DFT results

HfZrS2Se2 (P2/m), sheet, 2 layers
functional: PBE0@PBE
calculated band gap: 2.0 eV

tetragonal lutetium niobate(110) surface (I41/amd, #141), slab thickness = 5.0 Å
functional: PBEsol
calculated smallest direct gap: 3.703 eV

L12 MnNi3 (Pm-3m), neutral Ni-on-Mn antisite, 32-atom cell, Ni-rich
functional: MACE-MPA-0 (machine-learned potential)
formation energy: 0.2 eV

cubic magnesium germanide(311) surface, slab thickness = 17.3 Å
functional: PBEsol
calculated band gap: 0.0 eV
lab value: bulk Mg2Ge (Fm-3m): band gap 0.57 eV (0 K, indirect)